DFT results

Formula; Symmetry; System; Method; Result
NiBe15O16(1-11) slab; P1; -; r2SCAN; γ_surf 1.37 J/m2
WTa3Lu12O28; P1; -; r2SCAN; mean atomic volume 12.7 Å³ per atom
Ni7Nb6 μ phase(10-11) slab; -; -; r2SCAN; γ_surf 2.59 J/m2
Ta5Sn4; I4/m; -; r2SCAN; "volumetric mass density 12.30 g cm⁻³; atomisation energy per atom 5.75 eV per atom; density of states at the Fermi level 0.585 per eV per atom"
Cu2Mg5Sr; Immm; -; r2SCAN; "volumetric mass density 3.08 g cm⁻³; ΔE vs. competing phases 45 meV atom⁻¹; density of states at the Fermi level 0.52 per eV per atom"
NaLi2LaBi2; P-3m1; interstitial Fe; the study of a defect (r2SCAN+rVV10, against HSE06's band edges); "ΔEf of the defect at midgap under optimal growth conditions for its formation 2.25 eV; formation energy of the interstitial with the Fermi level at midgap, referenced to the pure element 2.25 eV"
Pd20Hg3P6; Fm-3m; -; r2SCAN; total magnetic moment per atom 0.00 μB/atom
(NH4)2NaGaF6; Fm-3m; -; DD-r2SCANH with spin-orbit coupling; lowest direct band-to-band transition energy minus band gap in DD-r2SCANH 0.00 eV
Tl2PdSr(010) slab; Cmcm; -; r2SCAN; γ_surf 0.54 J/m2
orthorhombic ZrCaO3(010) slab; -; -; r2SCAN+U; γ_surf 1.38 J/m2
WYB4; Pbam; -; HSE06; "calculated smallest direct band-gap energy Eg,dir 0.55 eV; calculated electronic band gap Eg with SOC included 0.43 eV"
cubic Ta2CaO6; -; -; HSE06 with spin-orbit coupling where it matters, at 300 K; conduction-band DOS effective mass from HSE06 0.97 m_0